Calculated properties

yttrium silicide (Y$_{5}$Si$_{4}$) (Pnma, #62) by r²SCAN → mass density 4.40 g/cc, ΔE vs. competing phases 12 meV per atom, E$_{coh}$ per atom 5.20 eV/atom, electronic DOS g(E$_{F}$) 0.70 per eV per atom; vs experiment: Y5Si4 (phase not stated): density 4.51 g/cm³ (X-ray)